Within vdW-DF-C09, a neutral vacant Ti site in TiAl₆ (space group C2/m) (Ti-rich environment, 56 atoms per supercell) (remark: doubtful: it includes the strain energy of another functional's geometry) is found to have a formation energy of 1.83 eV.

Within PET-OMAD-S (machine-learned potential), a neutral vacant Ge site in V₇Ge (space group I4/mmm) (Ge-rich environment, 32 atoms per supercell) is found to have a formation energy of 3.72 eV.

Within DFT-LDA, a neutral vacant As site (site 1 of 4) in Ga₇AlP₄As₄ (space group R3m) (48 atoms per supercell, pure elements as reference) (remark: doubtful: it includes the strain energy of another functional's geometry) is found to have a formation energy of 3.32 eV.

A neutral Zn vacancy (next to 3 Cu and 5 Zn) in La3Cu4Zn7 (space group C2/m) (28-atom cell, from the pure elements) was studied in PET-OMat-S (machine-learned potential), where its formation energy equals 1.14 eV.